Calculations on BeAlAsTe (space group R3m) with r2SCAN meta-GGA yield a density of 4.33 g/cm³, an energy relative to competing phases of 18 meV per atom and an energy of cohesion of 3.66 eV per atom.

With r2SCAN meta-GGA, we obtain for Cu2MgZrO4 (space group P2/m) a magnetic moment per atom of 0.00 Bohr magnetons per atom.

When ZnS (phase not stated) is measured, the formation enthalpy is -206 kJ/mol (298 K). Calculations on ZnS (space group P4_2/mnm) with HSE06 hybrid DFT yield an E_form of -0.93 eV per atom.

With r2SCAN+U, we obtain for Lu2CrSbO7 (space group Imma) a bulk modulus of 200 GPa.